[PBEsol] monoclinic Ti6C5 [C2/m, #12]: incompressibility = 219 GPa
[PBEsol] cubic MoNaF6(001) [Fm-3m, #225], 4.2 Å film: electron affinity (EA) = 5.08 eV
[PBEsol] trigonal Al2CrZr3C2 [P3m1, #156], neutral Al(Zr) (site 1 of 3), 32-atom cell, from the pure elements: formation enthalpy = 1.86 eV
[r2SCAN] Pt5PdCo6 [Immm]: net spin moment = 1.22 Bohr magnetons per atom
[rVV10] tetragonal V3Te2 [I4/mmm, #139], neutral Vac(V) (9-fold site), 25-atom cell: DOS near EF (about ±0.4 eV) = 0.851 states/eV per atom
[HISS] monoclinic AlCdCuTe3(010) [Cm, #8], 6.5 Å film: valence band maximum below the vacuum level = 5.81 eV
[r2SCAN] triclinic WHf11O3 [P1, #1], close pair (remark: doubtful: the cells may differ in a second way, such as a distortion that only some of them made, so their differences needn't come from the stated change): DOS near EF (about ±0.4 eV) = 0.593 states/eV per atom
[PBEsol] Ag4Cu [P4/nmm], (100) surface, 8.6 Å film: surface energy σ = 1.26 J m⁻²